crystal & system & method & remark & result \\
\hline
Cl substituting for Co at the coincidence interface of Si-terminated CoSi2(111) with β-Si3N4(0001) & Γ = 1/0.49 atoms/nm², 4:1 interface supercell, twisted by 0°, Si3N4 lattice strained -1.2% and -1.2% & DFT-r2SCAN & this method missed its lab check; an idealized interface, with no sites tried inside the Si3N4; may not be fully relaxed; the fracture surfaces are metastable & Δ(2γ_int) per solute atom in the Rice-Wang model, solute on the CoSi2 fracture surface (negative = embrittling) -2.42 eV; W_sep(segregated) − W_sep(clean) per unit area, solute on the CoSi2 fracture surface -0.79 J m⁻² \\
amorphous Si3N4 with 4.3×10¹⁴ cm⁻² NH2 and 4.3×10¹⁴ cm⁻² NH & reaction N-H* + Si2Cl6 → N-Si(SiCl3)Cl2* + HCl, in-plane cell area 1.16 nm² & r2SCAN+rVV10 & one patch of a glass that a learned potential made; the slab has a lower form & qB(reacting H, TS) from Bader charge analysis 0.49 e; qB(reacting Si, TS) from Bader charge analysis 2.38 e; qB(reacting Cl, TS) from Bader charge analysis -0.76 e \\